Calculated properties

We ran HSE06 on r2SCAN geometries on a Ga atom (bonded to 4 O; 2.77 Å from the defect) at an O vacancy holding one H (charge +1; as H on metal; the missing O was bonded to 3 Ga; nearest metals Ga at 1.8 Å, Ga at 1.8 Å, Ga at 2.0 Å, Zn at 2.9 Å and Ga at 3.0 Å) in non-crystalline Ga-Zn oxide of metal composition Ga:Zn = 5:1 (remark: such values missed their lab check; a learned potential made the glass) and found that its ⁷¹Ga quadrupolar coupling constant C_Q is -9.3 MHz. When a Ga atom (bonded to 5 O; 3.32 Å from the defect) at an O vacancy (charge 0; the missing O was bonded to 3 Ga; nearest metals Ga at 2.1 Å, Ga at 2.1 Å, Ga at 2.3 Å, Ga at 3.0 Å and Ga at 3.2 Å) in Ga2O3 in the amorphous state is calculated with r²SCAN (remark: such values missed their lab check; a learned potential made the glass), the ⁷¹Ga quadrupolar coupling constant C_Q is 17.3 MHz and the EFG asymmetry parameter η is 0.49. We ran r²SCAN on a Ga atom (bonded to 4 O; 3.80 Å from the defect) at an O vacancy (charge +2; the missing O was bonded to 2 Ga and 1 Zn; nearest metals Ga at 1.6 Å, Ga at 2.4 Å, Zn at 2.7 Å, Ga at 3.0 Å and Ga at 3.5 Å) in amorphous In-Ga-Zn-O (In:Ga:Zn = 1:4:1) (remark: such values missed their lab check; a learned potential made the glass; includes a lasting rearrangement of the glass; the sign means little, as η is near 1) and found that its ⁷¹Ga quadrupolar coupling constant C_Q is -17.4 MHz and its EFG asymmetry parameter η is 0.96. We ran LAK on r2SCAN geometries on a Ga atom (bonded to 4 O; 2.69 Å from the defect) at interstitial H (charge +1; as a hydroxyl; nearest metals Ga at 2.3 Å, Ga at 2.6 Å, Ga at 2.7 Å, Ga at 3.1 Å and Ga at 3.3 Å) in non-crystalline Ga-Zn oxide of metal composition Ga:Zn = 2:1 (remark: such values missed their lab check; a learned potential made the glass; includes a lasting rearrangement of the glass) and found that its ⁷¹Ga quadrupolar coupling constant C_Q is -12.5 MHz.